Computed values

| Crystal | Symmetry | Case | Theory | Remark | Result |
|---|---|---|---|---|---|
| orthorhombic VSe (vanadium monoselenide) | Cmcm | - | DFT (PBEsol) | - | longest V bond length in the first coordination shell 2.572 Å |
| monoclinic Zr2Ta2C3 | C2/m | under 1.5 GPa pressure | r2SCAN meta-GGA | - | lattice parameter a 10.95 Å; lattice parameter b 3.252 Å; c 5.515 Å; ρ 10.14 g/cm^3; average nearest-neighbor distance 2.199 Å; shortest Zr–neighbor distance in the first coordination shell 2.294 Å |
| Y6Rh2Al5ZnGe4 | Amm2 | - | r2SCAN+D3(BJ) | - | electronic density of states near the Fermi level (within about 0.4 eV) 0.261 states/eV per atom |
| Cd2WMoN4 | P-6m2 | - | r2SCAN meta-GGA | - | lattice parameter a 2.972 Å; c 11.92 Å; ρ 10.21 g/cm^3; average nearest-neighbor distance 2.200 Å |
| triclinic Nb3MoAl4 | P-1 | - | DFT (PBEsol) | - | electronic density of states near the Fermi level (within about 0.4 eV) 0.712 states/eV per atom; highest zone-center phonon frequency of the computed cell 341.7 cm⁻¹; relative energy vs. I4mm ordering 2.022 meV atom⁻¹ |
| hexagonal SrLi6Zn4 | P-6m2 | - | r2SCAN+rVV10+SOC | - | formation energy -0.08 eV/atom |
| gamma′-AlCo3 | - | - | DFT (PBEsol) | - | electronic density of states near the Fermi level (within about 0.2 eV) 1.599 states/eV per atom; average electron speed at the Fermi level 1.572 10⁵ m/s; spin polarization near the Fermi level -76.39 %; largest local magnetic moment (spin contribution) 1.288 Bohr magnetons; E_MAE (easy axis > 0) 0.000 meV atom⁻¹; magnetocrystalline anisotropy energy per unit volume (positive values favor an easy axis) 0.000 MJ/m³ |
| rhombohedral Fe6Co | R-3m | - | r2SCAN meta-GGA | - | B_0 184 GPa |
| monoclinic Ag5S2Cl | C2/m | - | DFT (PBEsol) | - | hole eff. mass (directional harmonic avg.) 0.668 m_e |
| triclinic C16H16N2S4 | P-1 | under 4 GPa pressure | r2SCAN+D3(BJ) | doubtful | hole eff. mass (directional harmonic avg.) 4.753 m_e |
| Sc2InGa2N5 | R3m | - | revTPSS | - | hole eff. mass (directional harmonic avg.) 0.480 m_e |
| monoclinic Mn2Fe3Co2 | Cm | +1.8% [010]/[001] shear strain | r2SCAN meta-GGA | - | computed E_g 0.00 eV |
| orthorhombic In2BiS4 | Imma | +1.5% strain applied along the [010] axis | r2SCAN meta-GGA | - | volume per atom 26.0 Å³/atom |
| C31H19N3 | Cc | at 3 GPa | RS-DDH | - | computed E_g 3.72 eV |
| monoclinic Pd2Ga | C2/m | - | optB86b-vdW | - | computed E_g 0.00 eV |
| monoclinic Mo2TaNbAs6 | Cm | under 12 GPa pressure | r2SCAN meta-GGA | - | longest Nb bond length in the first coordination shell 2.612 Å; volume change -9.120 % |